Calculated properties

crystal & space group & functional & result \\
\hline
Y$_2$Zr$_2$O$_7$ pyrochlore & - & r2SCAN & self-trapped hole level depth 1.89 eV; E$_{ST}$(h⁺) 0.57 eV; depth of the self-trapped hole level on O 1.89 eV \\
Rb$_2$SiS$_3$ & C2/m, monoclinic & r2SCAN & self-trapped hole level depth 1.37 eV; E$_{ST}$(h⁺) 0.46 eV \\
aragonite CaCO$_3$ & Pnma, orthorhombic & r2SCAN+rVV10 & self-trapped hole level depth 2.00 eV; E$_{ST}$(h⁺) 0.76 eV \\
Ti$_4$SnO$_{10}$ & P$\bar{1}$, triclinic & r2SCAN+rVV10 & self-trapped hole level depth 1.03 eV; E$_{ST}$(h⁺) 0.12 eV \\
Ca$_4$ZnO$_5$ & I4, tetragonal & r2SCAN & self-trapped hole level depth 1.85 eV; E$_{ST}$(h⁺) 0.976 eV \\
LiN$_3$ & C2/m, monoclinic & r2SCAN+rVV10 & self-trapped hole level depth 1.34 eV; E$_{ST}$(h⁺) 0.50 eV \\
NH$_4$SnI$_3$ & Pnma, orthorhombic & r2SCAN+rVV10 & self-trapped hole level depth 0.76 eV; E$_{ST}$(h⁺) 0.212 eV \\
CsNaSi$_2$O$_5$ & Pna2$_1$, orthorhombic & r2SCAN & self-trapped hole level depth 2.65 eV; E$_{ST}$(h⁺) 1.213 eV \\
K3CuS2 & R-3c & r2SCAN & self-trapped hole level depth 0.86 eV; E$_{ST}$(h⁺) 0.38 eV \\
Ba8Bi4O17 & Cm & r2SCAN & self-trapped hole level depth 1.10 eV; E$_{ST}$(h⁺) 0.046 eV \\
La$_4$Ti$_3$O$_{12}$ & R$\bar{3}$, rhombohedral & r2SCAN & self-trapped hole level depth 1.75 eV; E$_{ST}$(h⁺) 0.52 eV \\
RbAlSiO$_4$ & Pna2$_1$, orthorhombic & r2SCAN & self-trapped hole level depth 3.07 eV; E$_{ST}$(h⁺) 1.082 eV \\